Calculated properties

r2SCAN run on Co impurity at the fcc Rh Σ9 (221)[1-10] symmetric tilt GB, segregant areal density 1.15 nm^-2 (remark: this method missed its lab check) finished: minimum segregation energy over all sites, relative to the most stable bulk Rh site (negative if bound) = -0.09 eV